{"compound": "tetragonal Ca₂CoSn₈", "space_group": "P4/mmm, tetragonal", "method": "HISS", "near-Fermi-level density of states (DOS, window half-width ≈ 0.4 eV) [states/eV per atom]": 0.331}
{"compound": "tetragonal Hf₄MoPd₃", "space_group": "P4/mmm, tetragonal", "system": "neutral missing Hf atom (8-fold site), supercell size: 32 atoms", "method": "PBEsol", "near-Fermi-level density of states (DOS, window half-width ≈ 0.4 eV) [states/eV per atom]": 0.818}
{"compound": "rhombohedral Bi₃Se₄", "space_group": "R-3m, rhombohedral", "system": "Ga at the Bi position (site 2 of 2), 1/12 substitution", "method": "vdW-DF3-opt1", "near-Fermi-level density of states (DOS, window half-width ≈ 0.4 eV) [states/eV per atom]": 0.297}
{"compound": "Heusler Co₂FeSi", "system": "Pt at the Fe position, x_Pt = 25%", "method": "PBEsol+SOC", "near-Fermi-level density of states (DOS, window half-width ≈ 0.4 eV) [states/eV per atom]": 0.894, "M_tot per cell [μ_B]": 17.57, "largest single-site spin moment (m_max) [μ_B]": 2.738, "largest magnitude of the atomic orbital moment μL [μ_B]": 0.049}
{"compound": "monoclinic ordered Zr₀.₅Ti₀.₅Te₂", "space_group": "P2/m, monoclinic", "method": "optB86b-vdW", "near-Fermi-level density of states (DOS, window half-width ≈ 0.4 eV) [states/eV per atom]": 0.476}
{"compound": "2H-niobium disulphide", "system": "Se at the Nb position, 1/8 substitution", "method": "r2SCAN+D3(BJ)", "remark": "doubtful: the cells may differ in a second way, such as a distortion that only some of them made, so their differences needn't come from the stated change", "near-Fermi-level density of states (DOS, window half-width ≈ 0.4 eV) [states/eV per atom]": 0.510}
{"compound": "tetragonal HfZr₂TiN₄", "space_group": "P4mm, tetragonal", "system": "W at the Zr position (site 1 of 2), 1/8 substitution", "method": "mBEEF", "near-Fermi-level density of states (DOS, window half-width ≈ 0.4 eV) [states/eV per atom]": 0.363}
{"compound": "tetragonal MgLa₂Ni₃Sb₄", "space_group": "P-4m2, tetragonal", "method": "LDA", "near-Fermi-level density of states (DOS, window half-width ≈ 0.4 eV) [states/eV per atom]": 0.389}
{"compound": "tetragonal CaMgAu₂", "space_group": "P4/mmm, tetragonal", "system": "neutral missing Mg atom, supercell size: 32 atoms", "method": "r2SCAN", "near-Fermi-level density of states (DOS, window half-width ≈ 0.4 eV) [states/eV per atom]": 0.386}
{"compound": "orthorhombic La₂Ir₅Ni₅", "space_group": "Pmmm, orthorhombic", "system": "Ag at the Ir position (next to 4 Ir and 4 Ni), x_Ag = 20%", "method": "HSE06", "near-Fermi-level density of states (DOS, window half-width ≈ 0.4 eV) [states/eV per atom]": 0.619}
{"compound": "tetragonal ScTiAl₆", "space_group": "P4/mmm, tetragonal", "method": "HSE06", "near-Fermi-level density of states (DOS, window half-width ≈ 0.4 eV) [states/eV per atom]": 0.346}
{"compound": "trigonal Ag₃Cu₂Al", "space_group": "P3m1, trigonal", "system": "neutral missing Cu atom (site 1 of 2), supercell size: 24 atoms", "method": "GAM", "near-Fermi-level density of states (DOS, window half-width ≈ 0.4 eV) [states/eV per atom]": 0.277}